Computed values

crystal, symmetry, system, theory, remark, heat of formation [eV atom⁻¹], expt.
TlAg3Al2F10, "Pmm2, orthorhombic", -, rev-vdW-DF2, -, -2.31, -
Sr2CrNbO6, Fm-3m, -, HSE, not the ground state, -2.97, -
Mg3N2, Ia-3, -, r2SCAN+D3(BJ), -, -0.98, "formation enthalpy = -110.7 kcal/mol (from heat of explosion of lead azide-metal powder mixtures, explosion calorimetry)"
Hg2GePbP4, "I-4, tetragonal", -, DFT-LDA, -, 0.08, -
SbAt3, "R-3, rhombohedral", "two-dimensional crystal, 1 layer thick", PET-MAD-S 1.6+D3(BJ) (machine-learned potential), -, -0.30, -
LaTi2Ga4, "I4/mmm, tetragonal", -, r2SCAN+SOC, doubtful: it includes the strain energy of another functional's geometry, -0.54, -
Ru5Pt3Al8, "Pm-3m, cubic", -, r²SCAN, -, -0.98, -
BaCu2Al, P63/mmc, -, optPBE-vdW, doubtful: it includes the strain energy of another functional's geometry, -0.25, -
La2PdZn, "P21/m, monoclinic", -, PET-MAD-S 1.6 (machine-learned potential), doubtful: it relaxed to a cell whose proportions differ from the given one's by over 8%, -0.59, -
Sc3HfTi4N8, "C2/m, monoclinic", -, r²SCAN, -, -2.07, -
V3CrSe8, "R-3m, rhombohedral", -, r2SCAN+rVV10, -, -0.78, -
scheelite-type lutetium orthovanadate, "I41/a, tetragonal", -, r2SCAN+rVV10, doubtful: it includes the strain energy of another functional's geometry, -3.32, -